Calculated properties

With r2SCAN + SOC, we obtain for NiIr (space group #12) a Ni orbital moment for magnetization along [−0.38 0 1] of 0.028 μ_B, an Ir orbital moment for magnetization along [−0.38 0 1] of 0.021 μ_B, a Ni orbital moment for magnetization along the b axis of 0.002 μ_B and an Ir orbital moment for magnetization along the b axis of 0.025 μ_B.